[N12-SX] Pb1 Te7 Zn6 (space group #160): computed smallest direct gap = 1.809 eV
[mBEEF] Cd3 Mg1 Se3 Te1 (space group #8): computed smallest direct gap = 1.390 eV